According to HSE06 ΔSCF on r²SCAN geometries, a metal with a share of the trapped electrons at an O vacancy holding one H (charge -1; with two electrons trapped on metals) in amorphous In-Zn oxide (In:Zn = 1:5) (remark: not checked against measurements; a learned potential made the glass; without the cell's charged background, about 0.2 eV higher per unit of positive charge; most sites may ionize in a larger cell; some sites include a lasting rearrangement of the glass; most sites are probably less stable than at charge +1) has a mean shift in Zn 2p core-electron binding energy (ΔCEBE) across the 4 sites whose first coordination shell is 2 O, measured from the Zn average in the defect-free film of 0.31 eV, a relative Zn 2p binding energy (Zn mean in the defect-free film set to zero), mean across the 4 sites with 2 O + 1 H coordination of 0.52 eV and a mean shift in Zn 2p core-electron binding energy (ΔCEBE) across the 13 sites whose first coordination shell is 3 O, measured from the Zn average in the defect-free film of -0.06 eV.